DFT results

Ni₇PdCu₂Ag₂ in P1, #1 was studied in PBEsol, where its mean nearest-neighbour (NN) distance of nickel for a coordination number of 12 equals 2.561 Å. Within PBEsol, Co₃Ni₅ in P2/m, #10 is found to have a mean nearest-neighbour (NN) distance of nickel for a coordination number of 12 of 2.452 Å. FeNi₅Pt₈In₂ in Fmmm, #69 was studied in r2SCAN, where its mean nearest-neighbour (NN) distance of nickel for a coordination number of 12 equals 2.715 Å. Within PBEsol, Fe₈Pt₂NiPd in C2/m, #12 is found to have a mean nearest-neighbour (NN) distance of nickel for a coordination number of 12 of 2.589 Å and a mean nearest-neighbour (NN) distance of palladium for a coordination number of 12 of 2.614 Å. Au₅Cu₂Ni₂ in Imm2, #44 was studied in PBEsol, where its mean nearest-neighbour (NN) distance of nickel for a coordination number of 12 equals 2.711 Å. TiNiAl₃ in Cmcm, #63 was studied in r2SCAN, where its mean nearest-neighbour (NN) distance of nickel for a coordination number of 12 equals 2.724 Å. Within r2SCAN, Co10Ni5Pt in Immm is found to have a mean nearest-neighbour (NN) distance of nickel for a coordination number of 12 of 2.494 Å. Fe₂PtNi₆ in C2/m, #12 was studied in PBEsol, where its mean nearest-neighbour (NN) distance of nickel for a coordination number of 12 equals 2.502 Å.